DFT results

| Crystal | Symmetry | Case | Method | Remark | Result |
|---|---|---|---|---|---|
| Si11C | P-4m2 | neutral vacancy on the Si sublattice (site 4 of 6), silicon-rich, 48 atoms/cell | PET-MAD-S 1.6 (machine-learned potential) | - | ΔEf 3.5 eV |
| Zn5Hg3S5Se3 | P3m1 | - | HISS | - | calculated largest Eg near the Fermi energy 1.146 eV; calculated energy separation between the highest filled and lowest empty states 1.146 eV |
| HfPd3Te7Se | P3m1 | Ni substituting for Pd (site 3 of 3), 1 in 9 | DFT (r2SCAN) | doubtful: it includes the strain energy of another functional's geometry | substitution energy 0.3 eV |
| CoAl7Pd4 | Fd-3m | widely separated impurity pair | TPSS | - | density of electronic states g(E) within roughly 0.4 eV on either side of the Fermi level 0.452 states/eV per atom; spin polarization near the Fermi level -21.06 %; total spin magnetic moment of the cell 3.064 μB; maximum atom-resolved spin moment 1.662 μB |
| In4BiP3 | Imma | - | DFT (r2SCAN) | - | theoretical density 5.251 g/cm^3; average nearest-neighbor distance 2.600 Å; a 8.648 Å; b lattice parameter 10.35 Å; lattice parameter c 10.76 Å; average distance from Bi to its 4 nearest neighbors 2.830 Å |
| Ni2Pt | - | thin film exposing the (001) face, ≈11 Å thick, Ni → Fe substitution at the outermost Ni sites | DFT (PBEsol) | - | density of electronic states g(E) within roughly 0.2 eV on either side of the Fermi level 1.279 states/eV per atom; spin polarization near the Fermi level -59.47 %; maximum atom-resolved spin moment 3.151 μB |
| GaInCu2S4 | I-42m | - | TPSS | doubtful: it includes the strain energy of another functional's geometry | formation energy from the elements -0.5 eV atom⁻¹ |
| TaSn2PtSe8 | Pm | - | HISS+SOC | - | density of electronic states g(E) within roughly 0.4 eV on either side of the Fermi level 0.158 states/eV per atom |
| Sn4Ge5Si7 | P3m1 | neutral vacancy on the Ge sublattice (site 5 of 5), 48-atom host supercell | TM | doubtful: the moment doesn't fit the electron count, so bands are partly filled on this k-mesh | total spin magnetic moment of the cell 0.659 μB; maximum atom-resolved spin moment 0.094 μB |
| (10-10) GaRuHf surface | P-62m | 6.1 Å thick layer | TASK | - | work function Φ 4.1 eV |
| (110) Ni2Pt3Co2Fe surface | P4mm | 5.7 Å thick layer | DFT (r2SCAN) | - | density of electronic states g(E) within roughly 0.2 eV on either side of the Fermi level 0.776 states/eV per atom; spin polarization near the Fermi level -62.06 %; maximum atom-resolved spin moment 3.269 μB |
| (100) ZnHg3CdTe5 surface | Imm2 | 9.1 Å thick layer | DFT (r2SCAN) | - | surface energy per unit area 0.2 J m-2 |
| CdHg2Zn3Te6 | Pm | neutral Cd-on-Hg antisite (site 1 of 2), 24-atom cell, from the pure elements | MACE-MPA-0 (machine-learned potential) | - | ΔEf -0.6 eV |
| Ag4TiSc | P4/mmm | - | PBEsol+DMFT | - | largest persistent d-electron local moment in the paramagnet 0.593 μB; maximum instantaneous local moment of a d shell 1.770 μB |
| (001) SnNbTi2 surface | Cmcm | 4.7 Å thick layer | DFT (r2SCAN) | - | average nearest-neighbor distance 2.753 Å; z_max − z_min of the slab's atomic positions 3.288 Å; minimum atomic pair distance r_min 2.679 Å |
| AgAuGa2Se4 | I-4 | Cd substituting for Ag, 1 in 5 | DFT (r2SCAN) | - | substitution energy 0.1 eV |